DFT results

α-cristobalite SiO2(101) with 4.9 single silanols per nm², reaction Zn-O-H* + LaCp3 → Zn-O-La(C5H5)2* + CpH (next cycle's ligand exchange; following O-H* + ZnMe2 → O-ZnMe* + CH4 and then O-ZnMe* + H2O → O-Zn(OH)* + CH4; the grafted Zn is bonded to one O and one OH of the surface), 1.63 nm² cell by transition-state theory on HSE06-D3(BJ)//r²SCAN+rVV10 (remark: r2SCAN+rVV10 missed its lab check on barriers; other bonds change too; the products lie above the transition state) → log10 of the rate constant (s⁻¹) for reaction from the adsorbed state at 100 °C 8.2, log10 of the rate constant (s⁻¹) for reaction from the adsorbed state at 200 °C 9.3, log10 of the rate constant (s⁻¹) for reaction from the adsorbed state at 300 °C 9.9, log10 of the rate constant (s⁻¹) for reaction from the adsorbed state at 400 °C 10.4
(0001) face of β-Si₃N₄ carrying 6.0 Si–H and 6.0 NH per nm², etch step (*N)2(*NH)SiH + HF(g) + H2O(g) → (*N)2SiHF···*NH2 + H2O(g) (HF adding across the Si-N back bond (to *NH), with H2O as the proton's relay), 1.50 nm² cell by transition-state theory on rev-vdW-DF2//r²SCAN+rVV10 (remark: r2SCAN+rVV10 missed its lab check on barriers; a lower path may exist) → log10 of the rate constant in s⁻¹ for reaction from the adsorbed state at 25 °C -5.2, log10 of the rate constant in s⁻¹ for reaction from the adsorbed state at 250 °C 1.7, log10 of the rate constant in s⁻¹ for reaction from the adsorbed state at 600 °C 5.3